Simulation summary

We ran r²SCAN on Ta4GeB [P4/mcc] and found that its mean ε2 of the transitions between bands from 800 to 2500 nm is 31.9, its mean absorption of a small sphere in water from 700 to 1350 nm is 4.5 μm² per μm³ and its mean absorption of a small sphere in water from 400 to 700 nm is 11.1 μm² per μm³.